* CaCuPtSi2 (space group I-4m2): rVV10 density of states within about 0.2 eV of the Fermi energy 0.460 states/eV per atom
* CsCl-type RuSi (space group Pm-3m), -3.6% uniaxial strain along [111]: TASK density of states within about 0.2 eV of the Fermi energy 0.067 states/eV per atom
* AlB2-type TiB2 (space group P6/mmm), -0.75% uniaxial strain along [11-20]: MS1 density of states within about 0.2 eV of the Fermi energy 0.135 states/eV per atom, E(ε) − E(0) 1.004 meV/atom, uniaxial stress (+ tensile, − compressive) -4.883 GPa
* ScNi2Ge2 (space group I4/mmm, no. 139), on the lattice of ScNi2Si2: GGA-PBEsol density of states within about 0.2 eV of the Fermi energy 0.694 states/eV per atom
* In2GaNSb2 (space group P3m1, no. 156), +3% biaxial strain in the (11-20) plane: r2SCAN+SOC density of states within about 0.2 eV of the Fermi energy 0.182 states/eV per atom, E(ε) − E(0) 13.29 meV/atom, mean in-plane normal stress in the tension-positive convention 2.489 GPa
* CaScCu2Si2 (space group P-3m1, no. 164): HSE density of states within about 0.2 eV of the Fermi energy 0.335 states/eV per atom, Voigt–Reuss–Hill shear modulus 51.38 GPa, VRH Young's modulus 126.7 GPa, elastic tensor component C11 192.0 GPa, elastic tensor component C12 34.88 GPa, elastic tensor component C13 49.81 GPa
* PtTe5 (space group Cmmm, no. 65), at 3 GPa: HSE density of states within about 0.2 eV of the Fermi energy 0.237 states/eV per atom
* MgCu (space group P4/mmm), on the lattice of MgNi: r²SCAN density of states within about 0.2 eV of the Fermi energy 0.264 states/eV per atom, average band velocity magnitude at EF 12.15 10⁵ m/s
* In2P3N5 (space group I-4m2, no. 119), at 2 GPa: TASK density of states within about 0.2 eV of the Fermi energy 0.232 states/eV per atom
* Zr2Te (space group P-3m1, no. 164): HSE12s density of states within about 0.2 eV of the Fermi energy 0.360 states/eV per atom, average band velocity magnitude at EF 2.269 10⁵ m/s
* PtAgCu6 (space group P4/mmm, no. 123): WC density of states within about 0.2 eV of the Fermi energy 0.273 states/eV per atom
* Cs2RuClBr5 (space group I4mm, no. 107): AM05 density of states within about 0.2 eV of the Fermi energy 0.703 states/eV per atom, spin polarization around the Fermi energy -99.88 %, max. atomic spin moment ms 1.372 μB
* ZrTiZn (space group P4/nmm, no. 129): WC density of states within about 0.2 eV of the Fermi energy 1.157 states/eV per atom
* Ag2Cu (space group I4/mmm, no. 139): r²SCAN density of states within about 0.2 eV of the Fermi energy 0.276 states/eV per atom, average band velocity magnitude at EF 10.95 10⁵ m/s, direction-averaged Drude plasma frequency 8.836 eV, intraband plasma energy for polarisation parallel to the basal plane 8.846 eV, unscreened plasma frequency along c 8.817 eV, (ρλ)_avg over directions 8.328 10⁻¹⁶ Ω m²
* delafossite PtCoO2, +4.5% shear strain between [1-100] and [11-20]: LDA density of states within about 0.2 eV of the Fermi energy 0.204 states/eV per atom, average band velocity magnitude at EF 5.426 10⁵ m/s
* TaRuIrCu (space group Pmmm, no. 47): GGA-PBEsol density of states within about 0.2 eV of the Fermi energy 0.884 states/eV per atom, average band velocity magnitude at EF 2.854 10⁵ m/s, Voigt–Reuss–Hill shear modulus 121.4 GPa, VRH Young's modulus 318.3 GPa, direction-averaged Drude plasma frequency 4.626 eV, (ρλ)_avg over directions 9.138 10⁻¹⁶ Ω m²
* MoP (molybdenum monophosphide) (space group Fm-3m, no. 225): MS1 density of states within about 0.2 eV of the Fermi energy 1.196 states/eV per atom, average band velocity magnitude at EF 4.016 10⁵ m/s, energy per atom referenced to the WC-type structure 753.0 meV/atom
* TiPdGe (space group P-62m, no. 189): r2SCAN+SOC density of states within about 0.2 eV of the Fermi energy 0.487 states/eV per atom
* Ti3Os (space group Immm): HSE density of states within about 0.2 eV of the Fermi energy 0.766 states/eV per atom, average band velocity magnitude at EF 3.099 10⁵ m/s
* Ta4VN5 (space group P-6m2, no. 187): GGA-PBEsol density of states within about 0.2 eV of the Fermi energy 0.059 states/eV per atom, Voigt–Reuss–Hill shear modulus 255.2 GPa, VRH Young's modulus 618.2 GPa, elastic tensor component C11 665.6 GPa, elastic tensor component C12 204.5 GPa, elastic tensor component C13 153.9 GPa
* ZrAuCd4 (space group P6/mmm, no. 191): HSE density of states within about 0.2 eV of the Fermi energy 0.436 states/eV per atom
* Y2SbO2 (space group I4/mmm), on the lattice of Y2BiO2: optB88-vdW density of states within about 0.2 eV of the Fermi energy 0.141 states/eV per atom
* CaGaN (space group P4_2/mmc, no. 131): r2SCAN+SOC density of states within about 0.2 eV of the Fermi energy 0.317 states/eV per atom
* SrZrAg2 (space group P4/mmm, no. 123): GGA-PBEsol density of states within about 0.2 eV of the Fermi energy 1.025 states/eV per atom, average band velocity magnitude at EF 2.820 10⁵ m/s, Voigt–Reuss–Hill shear modulus 19.52 GPa, VRH Young's modulus 53.03 GPa, elastic tensor component C11 70.46 GPa, elastic tensor component C12 61.30 GPa